Calculated properties

Calculations on SrBi$_2$O$_6$ (space group P$\bar{3}$1m, trigonal) with DFT (r2SCAN) yield a bulk modulus B$_0$ of 83 GPa.